DFT results

Task: estimate the hybrid DFT (HSE06) result for aluminum niobate (space group No. 30) ([100] axis strained uniaxially by +2.4%).
Answer: calculated direct gap Eg,dir 4.915 eV, strain-induced change in total energy 5.983 meV/atom and uniaxial stress (tension positive) 7.996 GPa

Q: What does hybrid DFT (HSE06) give for K2Ba2BiSb (space group No. 115) (-2.25% (100) biaxial strain)?
A: The calculated direct gap Eg,dir is 1.491 eV.

Q: What does DFT (LDA) give for AgIrS2 (space group No. 166)?
A: The calculated direct gap Eg,dir is 1.020 eV.

Task: estimate the DFT (LDA) result for NaInSnF6 (space group P312) (-0.5% biaxial strain in the (0001) plane).
Answer: calculated direct gap Eg,dir 3.442 eV